Computed values

RbBeAs (P21/m); r2SCAN+rVV10; density 3.41 g/cc; energy of cohesion 3.11 eV/atom
triclinic RbNbO3; DFT (r2SCAN); calculated band-gap energy 3.99 eV
La2YbO4I (P4/mmm); the free ion's multiplets; μ_eff (free f ion, 300 K) 4.5 μ_B
Na2GdI5 (C2/m); r2SCAN+rVV10; calculated band-gap energy 2.35 eV